Simulation summary

the gas-phase ligand exchange VCl4 + Al(CH3)3 → V(CH3)Cl3 + Al(CH3)2Cl was studied in ωB97X-D3(BJ), where its V-C distance (new bond, first product) equals 1.97 Å, its Mayer's bond order for the new vanadium-carbon bond in the first-listed product equals 1.18, its Hirshfeld partial charge on the V atom of the first product equals 0.37 e, its r(Al–Cl) for the bond formed in the second product equals 2.11 Å, its Mayer bond order of the new Al-Cl bond in the second product equals 1.14 and its Hirshfeld charge at the Al center of the second product equals 0.58 e. Within ωB97X-D3(BJ), gaseous V(vinyl)Cl3 (name: trichloro(vinyl)vanadium) is found to have a r(V-C) (center to ligand) of 1.954 Å, a center-to-ligand d_min(V–Cl) of 2.130 Å, a largest V–Cl separation between centre and ligand of 2.149 Å, a minimum bond angle θ(C–V–Cl) of 102 °, a θ_max(C–V–Cl) of 111 ° and a minimum bond angle θ(Cl–V–Cl) of 112 °.